Crystal, Case, Theory, Wiberg bond order (WBO) of the silicon–germanium bond to the leaving group, IAO partial charge of the central Si [e], IAO partial charge of the leaving germanium atom [e], WBI of the newly formed Si–F bond
first intermediate in the aqueous cleavage of the Si-Ge bond of SiH(GeH3)2-GeH3 (a cluster model of SiGe) by F⁻ with NH4⁺, "3 further explicit waters, etchant at 1 mol/L, its parts already together, associative path; at this point: adduct", ωB97M-V/SMD//B3LYP-D4, 0.95, 0.50, 0.18, 0.30